CrBS<sub>3</sub> (R-3c, no. 167) was studied in r2SCAN+rVV10, where its largest atomic moment equals 2.63 μB, its magnetisation equals 0.00 T and its lead of parallel spins over the best other order equals -40 meV per magnetic atom.

Within r2SCAN+U, monoclinic Cu<sub>2</sub>O(SeO<sub>3</sub>) is found to have a formation energy of -0.87 eV/atom.